formula & symmetry & system & functional & remark & result & measured \\
\hline
the gas-phase ion-pair formation e⁻ + MgCl(NHtBu) → MgCl⁻ + NHtBu⁺ (rearranged) + e⁻ & - & - & r2SCAN-D4//ωB97X-D3(BJ) & not checked against measurements & thermochemical threshold energy at 0 K 6.70 eV & - \\
monoclinic HfO2(010) between TiN(001) electrodes with 3.7 more O per nm² & - & Ti atom (bonded to 2 O at 1.88 to 2.03 Å and 5 N at 2.11 to 2.56 Å; bonded to the added O; 0.4 Å outside the electrode's outer plane) at interstitial O (1.7 Å into the monoclinic HfO2(010) from the electrode's outer plane) in a stack & PBEsol ΔSCF on r2SCAN geometries & atoms' shifts narrowly missed their lab check; one small model of the interface; includes a wider rearrangement of the stack & core-level Ti 2p binding-energy shift (relative to the same atom without the defect) 0.34 eV; initial-state part of the Ti 2p shift (relative to the same atom without the defect) 0.35 eV; final-state (screening) part of the Ti 2p shift (relative to the same atom without the defect) -0.01 eV & - \\
cubic Cu & Fm$\bar{3}$m, #225 & In-Pd pair (In on Cu's site and Pd on Cu's site), 3.53 Å pair in a 108-site cell, parent sites 3.57 Å apart, 4 host atoms common to both first shells & r²SCAN & - & shortest Pd-Cu distance 2.58 Å; displacement of Pd off the lattice site 0.02 Å & - \\
bare Mo(110) surface & - & one impact of a neutral 25 eV Ar atom, incident along the normal, on a line that passes 1.56 Å from Mo at the top and 1.68 Å from Mo at the top, slab at 0 K, at the moment of the greatest force on the projectile & RPBE on r2SCAN geometries & not checked against measurements; one trajectory, not a mean & potential energy (relative to the slab at rest and the projectile far away) 14.94 eV & - \\
amorphous 3:1:2 indium-gallium-zinc oxide & - & hydroxyl's O at interstitial H (charge +1) & r2SCAN with half a core hole & such values missed their lab check; a learned potential made the glass; some sites include a lasting rearrangement of the glass & shift of the centroid of the O K-edge absorption (relative to the same atom without the defect, mean over 16 sites) 1.41 eV; shift of the centroid of the O K-edge absorption (relative to the same atom without the defect, lowest of 16 sites) 1.08 eV; shift of the centroid of the O K-edge absorption (relative to the same atom without the defect, highest of 16 sites) 1.73 eV; scatter (1σ) of the shift of the centroid of the O K-edge absorption (over 16 sites) 0.20 eV; shift of the centroid of the O K-edge absorption (relative to the same atom without the defect, mean over the 6 sites where it's bonded to 2 In and 1 Zn) 1.39 eV; shift of the centroid of the O K-edge absorption (relative to the same atom without the defect, mean over the 3 sites where it's bonded to 3 In) 1.52 eV & - \\
intermediate of the gas-phase reaction Ru(C2H5)Cp(CO)2 + SiCl(OSiH3)3 → RuCpCl(CO)2 + Si(OSiH3)3(CH2CH3) & - & singlet, whose only reacting bonds are the old Ru-C and the new Si-C; second reactant: a molecular model of a chloride; surface modeled: silica & PW6B95-D3(BJ)//ωB97X-D3(BJ) & not checked against measurements & enthalpy at 298 K relative to the separated reactants 104.8 kJ/mol & - \\
CF$_3$* → CF$_2$* + F* on Rh(111) & - & - & r2SCAN+rVV10//rev-vdW-DF2 & the same calculation in rev-vdW-DF2 missed its lab check; the slab's lower magnetic state isn't used & activation barrier from the adsorbed reactant 0.34 eV & - \\
CHC/ScSi(010) adlayer (Sc/Si-terminated substrate, cell axes c < a < b) & - & surface cell area 1.16 nm² & rev-vdW-DF2 & the surface itself rearranges; at best metastable in rev-vdW-DF2 & work function (9.5 per nm²) 4.08 eV; mean Bader charge per adsorbate (9.5 per nm²) -1.31 e & - \\
amorphous oxide of In and Zn in the atomic ratio 2:1 & - & O atom (bonded to 2 In and 2 Zn; 3.09 Å from the defect) at an O vacancy holding two H (charge +2; as one H on metal and a hydroxyl; the missing O was bonded to 2 In and 2 Zn; nearest metals In at 2.0 Å, Zn at 2.1 Å, In at 2.7 Å, Zn at 3.3 Å and Zn at 3.4 Å) & r²SCAN & not checked against measurements; a learned potential made the glass; without the cell's charged background, about 0.2 eV higher per unit of positive charge; with the core hole its sign may differ & initial-state O 1s binding-energy shift (relative to its element's mean in the defect-free film) 0.18 eV; initial-state O 1s binding-energy shift (relative to the same atom without the defect) -0.09 eV & - \\
hydroxylated m-ZrO$_2$($\bar{1}$11), bridging OH coverage 4.5 nm⁻² & - & reaction O-H* + Mo(NtBu)2(NMe2)2 → O-Mo(NtBu)(NHtBu)(NMe2)2* (Mo(NtBu)2(NMe2)2 = bis(tert-butylimido)bis(dimethylamido)molybdenum), 1.33 nm² supercell & r2SCAN+rVV10 & - & Bader charge of the reacting H atom at the transition state 0.53 e; Bader charge of the reacting Mo atom at the transition state 2.43 e; Bader charge of the reacting N atom at the transition state -1.14 e & - \\
gas-phase DI channel e⁻ + SbH$_2$I → 2e⁻ + SbHI⁺ + H & - & - & B2GP-PLYP-D3(BJ)//ωB97X-D3(BJ) & not checked against measurements & thermochemical threshold energy at 0 K 10.61 eV & - \\
β-Si3N4(0001) with 6.0 NH2 and 6.0 NH per nm² & - & band of the C-H stretch of CH3 bonded to N (the lower in wavenumber of 2 such; 2 modes per cell) at the reacting site after the step N-H* + SiMe2(NMe2)2 → N-SiMe2(NMe2)* + HNMe2, 1.5 nm² cell & PBEsol & not checked against measurements; the product may have lower forms & infrared intensity (per cell, field normal to the surface) 110 km/mol & - \\
amorphous SiO$_2$ with 2.1 OSiMe3 and 2.1 OH per nm², with adsorbed HBr & - & coverage 0.69 × 10¹⁴ cm⁻², molecular state & rev-vdW-DF2//r2SCAN+rVV10 & not checked against measurements; one small patch, and a learned potential made the glass; the surface is metastable, as it has a lower form & adsorption energy (negative if bound) -0.37 eV & - \\
Al-doped HfO$_2$/SiO$_2$ bilayer on the Si(001) substrate & - & Si atom (bonded to 1 O at 1.64 Å and 3 Si at 2.35 to 2.39 Å; 0.6 Å into the Si from the Si/SiO2 interface at the channel's upper face) in a stack & PBEsol ΔSCF on HSE06 geometries & atoms' shifts narrowly missed their lab check; one small model of the interface; the frozen core made Si's shifts 12% too large in test molecules & core-level Si 2p binding-energy shift (relative to the mean line inside the Si) 0.86 eV; initial-state part of the Si 2p shift (relative to the mean line inside the Si) 0.54 eV; final-state (screening) part of the Si 2p shift (relative to the mean line inside the Si) 0.32 eV & - \\
amorphous WO$_3$ with an OH density of 4.1 nm⁻², as a model of native W oxide & - & reaction OH* + AcOH → OAc* + H2O (AcOH = acetic acid), 1.46 nm² surface unit cell, gas-phase pressure of 10 Pa & transition-state theory on ωB97M-V//r2SCAN+rVV10 & r2SCAN+rVV10 missed its lab check on sticking probabilities; from a constrained structure, not a true saddle; one patch of a glass that a learned potential made; with estimated vibrations & Arrhenius activation energy of the reaction from the adsorbed state (250 °C) 1.27 eV; log10 of the rate constant of the reaction from the adsorbed state in s⁻¹ (250 °C) 1.8; log10 of the reaction probability per collision (250 °C) -6.4 & - \\
fully strained (unrelaxed in-plane) epitaxial Zn layer on Ta(110) & - & 3 ML film & r2SCAN+rVV10 & - & work function 4.60 eV; shortest distance from the first layer to substrate Ta 2.74 Å; Bader charge per atom of the first layer -0.22 e; magnitude of the top layer's Hirshfeld spin moment per atom 0.00 μB & - \\
Si & - & Ti at an interstitial site & HSE06 & a lower state may be missing; less sure for a partly filled d or f shell; a charge may not be stable; this method missed its lab check & transition level above valence band (+2/+1) 0.13 eV; transition level below conduction band (+2/+1) 1.01 eV & Si (Fd-3m): defect level above the valence band = 0.25 eV (for Ti, double donor, H180 level, usually assigned to interstitial Ti), defect level above the valence band = 0.26 eV (for Ti, double donor (+/++), interstitial) \\
the reaction Al(Me-amd)(CH3)* → Al(CH3)* + Me-amd* on Al-terminated RuAl(100) & - & Me-amd: N,N'-dimethylacetamidinate & rev-vdW-DF2 & - & Al-N distance in the transition state (breaking bond) 2.94 Å; magnitude of the transition state's imaginary frequency (rigid slab) 44 cm-1; net Bader charge on the adsorbate in the transition state -1.32 e; zero-point correction to the forward barrier 0.01 eV & - \\
gas-phase dissociative ionization e⁻ + InMeEt → InEt + CH3⁺ + 2 e⁻ & - & - & ωB97M-V//ωB97X-D3(BJ) & not checked against measurements & thermochemical threshold energy at 0 K 10.91 eV & - \\
gaseous SnMe3(tBu) & - & name: (tert-butyl)trimethyltin & B2GP-PLYP-D3(BJ)//ωB97X-D3(BJ) & not checked against measurements & vertical ionization energy 8.47 eV; adiabatic ionization energy 7.58 eV & - \\
dissociation step cyclo[CH$_2$CH$_2$CHCHCH]_ads → CpH_ads + H_ads on the NiSi$_2$(111) slab terminated by Si & - & - & RPBE//rev-vdW-DF2 & not checked against measurements & reaction energy (each species adsorbed separately) 0.20 eV & - \\
bare Ru(0001) surface & - & reaction RuO4 → RuO3* + O* at a full inhibitor layer of methanethiol (bound by MeSH → CH3S* + ½ H2; 6.3 per nm²), 1.57 nm² surface unit cell, gas-phase pressure of 10 Pa & transition-state theory on rev-vdW-DF2//r2SCAN+rVV10 & not checked against measurements; an unconfirmed saddle; other bonds change too; the inhibitors move aside, over an unknown barrier; with estimated vibrations & log10 of the reverse rate constant in s⁻¹ (250 °C) 7.1; log10 of the reaction probability per collision (250 °C) 0.0 & - \\
cubic CoSi$_2$ & Fm$\bar{3}$m, #225 & Ar at an interstitial site & r²SCAN & a host atom left its site as it relaxed; may depend on the cell's size & relaxation volume (192-site supercell) 27.0 Å³; distance from the defect atom to the nearest Co atom 2.02 Å; Bader charge of the Ar defect atom -0.31 e & - \\
the aqueous cleavage of the Si-O bond of Si(OH)2F-OSi(OH)3 (a cluster model of SiO2) by water (helped by H2SO4) & - & 3 further explicit waters, etchant at 1 mol/L, its parts already together, associative path & B3LYP-D4/C-PCM & this method missed its lab check & Gibbs energy rise at 25 °C (between the two points that set ωB97M-V's barrier) 53.4 kJ/mol & - \\